We ran BEEF-vdW on Cu₂RhAl₃ (space group P4/mmm) and found that its formation energy per atom is -0.48 eV/atom.
We ran PBEsol on Fe₂Co₂Pt₄Ni₅ (space group Cm) and found that its formation energy per atom is -0.07 eV/atom.
When TaNi7 (space group P-6m2) is calculated with vdW-DF2 (remark: doubtful: it includes the strain energy of another functional's geometry), the formation energy per atom is -0.06 eV/atom.
When Ba₂CuO₂Cl₂ (space group I4/mmm) is calculated with GAM (remark: doubtful: it includes the strain energy of another functional's geometry), the formation energy per atom is -1.84 eV/atom.
When cubic inverse perovskite Sr₃SiO is calculated with r²SCAN, the formation energy per atom is -1.49 eV/atom.
We ran PET-OMat-S+D3(BJ) (machine-learned potential) on Cd₃Hg₃S₂Te₄ (space group Pm) and found that its formation energy per atom is -0.26 eV/atom.
When NiCuGaAl (space group F4̄3m) is calculated with PET-OMat-S (machine-learned potential), the formation energy per atom is -0.31 eV/atom.
We ran r²SCAN on Zr3CuAs (space group Cmcm) (remark: doubtful: it relaxed to a cell whose proportions differ from the given one's by over 8%) and found that its formation energy per atom is -0.50 eV/atom.
When Cd₄S₂SeTe (space group R3m) is calculated with PBEsol, the formation energy per atom is -0.43 eV/atom.
We ran r²SCAN on La2Zr2Se7 (space group Fd-3m) and found that its formation energy per atom is -1.82 eV/atom.
We ran r²SCAN on VCu (space group P4/mmm) and found that its formation energy per atom is 0.12 eV/atom.
We ran r2SCAN+rVV10 on NbCr3Al2C2 (space group P3m1) and found that its formation energy per atom is -0.18 eV/atom.
We ran PET-OMat-S (machine-learned potential) on TaTiVMo₅ (space group I4mm) and found that its formation energy per atom is -0.10 eV/atom.
We ran PBEsol on VPd₇Ge₂ (space group I4/mmm) and found that its formation energy per atom is -0.39 eV/atom.
When Ti₄PtNiAl₆ (space group Imm2) is calculated with r2SCAN+rVV10, the formation energy per atom is -0.57 eV/atom.
We ran PBEsol on Li₂PbGeS₃Se (space group Cm) and found that its formation energy per atom is -0.81 eV/atom.